DFT (r2SCAN) run on Ca2LiAuIn4 [Amm2] finished: ρ = 6.466 g/cm^3, ⟨dNN⟩ = 2.901 Å, unit-cell parameter a = 7.554 Å, lattice parameter b = 4.663 Å, unit cell dimension c = 10.84 Å, average distance from the Ca site to its 13 nearest neighbors = 3.408 Å
hybrid DFT (HSE06) run on orthorhombic InTlKF₇ [Imma, #74], Imm2 site ordering, fraction of unlike pairs = 0% finished: ρ = 5.109 g/cm^3, ⟨dNN⟩ = 2.219 Å, unit-cell parameter a = 6.797 Å, lattice parameter b = 8.485 Å, unit cell dimension c = 11.07 Å
DFT (r2SCAN) run on Ta [Fd-3m] finished: ρ = 16.18 g/cm^3, ⟨dNN⟩ = 2.856 Å, unit-cell parameter a = 7.638 Å, minimum Ta–neighbor distance d_min = 2.701 Å [experiment: Ta (Im-3m): density = 16600 kg/m³ (at STP)]
DFT-PBEsol run on cubic CuPdPtMo [F4̄3m, #216] finished: ρ = 13.37 g/cm^3, ⟨dNN⟩ = 2.650 Å, unit-cell parameter a = 6.119 Å, average distance from the Mo site to its 8 nearest neighbors = 2.650 Å
rev-vdW-DF2 run on monoclinic SiH₄ [C2/c, #15] finished: ρ = 0.851 g/cm^3, ⟨dNN⟩ = 1.492 Å, unit-cell parameter a = 8.277 Å, lattice parameter b = 4.311 Å, unit cell dimension c = 8.011 Å, interaxial angle β in the conventional cell = 118.7 deg
DFT (r2SCAN) run on YAgAl [C2/m] finished: ρ = 5.752 g/cm^3, ⟨dNN⟩ = 2.786 Å, unit-cell parameter a = 10.50 Å, lattice parameter b = 4.541 Å, unit cell dimension c = 7.217 Å, interaxial angle β in the conventional cell = 131.3 deg
DFT-PBEsol run on rhombohedral SnPbO₃ [R3̄, #148] finished: ρ = 7.536 g/cm^3, ⟨dNN⟩ = 2.118 Å, unit-cell parameter a = 5.479 Å [experiment: SnPbO3 (phase not stated): density = 8.1 g/cm³]
DFT (r2SCAN) run on orthorhombic MgPb₃S₄ [Pmm2, #25] finished: ρ = 6.336 g/cm^3, ⟨dNN⟩ = 2.683 Å, unit-cell parameter a = 4.157 Å, lattice parameter b = 11.54 Å, unit cell dimension c = 4.228 Å, average distance from the Mg site to its 4 nearest neighbors = 2.563 Å
hybrid DFT (HSE06) run on orthorhombic Hg₃Cd₂S₄Se [Imm2, #44] finished: ρ = 6.469 g/cm^3, ⟨dNN⟩ = 2.572 Å, unit-cell parameter a = 4.220 Å, lattice parameter b = 4.220 Å, unit cell dimension c = 29.80 Å, average distance from the Cd site to its 4 nearest neighbors = 2.579 Å
DFT (r2SCAN) run on trigonal NiIrPt [P3m1, #156] finished: ρ = 18.05 g/cm^3, ⟨dNN⟩ = 2.592 Å, unit-cell parameter a = 2.700 Å, unit cell dimension c = 13.00 Å, average distance from the Ir site to its 12 nearest neighbors = 2.665 Å
DFT-PBEsol run on CaPtAs2 [Cmcm] finished: ρ = 7.776 g/cm^3, ⟨dNN⟩ = 2.621 Å, unit-cell parameter a = 4.280 Å, lattice parameter b = 16.46 Å, unit cell dimension c = 4.668 Å, average distance from the Ca site to its 15 nearest neighbors = 3.330 Å
DFT (r2SCAN) run on rhombohedral Ga₃Al₅N₄As₄ [R3m, #160] finished: ρ = 4.483 g/cm^3, ⟨dNN⟩ = 2.085 Å, unit-cell parameter a = 3.552 Å, unit cell dimension c = 71.19 Å, avg. 1NN shell distance (Al site) = 2.125 Å